Calculated properties

1. PbRuPAs (space group P3m1): r2SCAN electronic density of states near the Fermi level (within about 0.2 eV) 0.562 states/eV per atom, average electron speed at the Fermi level 5.095 10⁵ m/s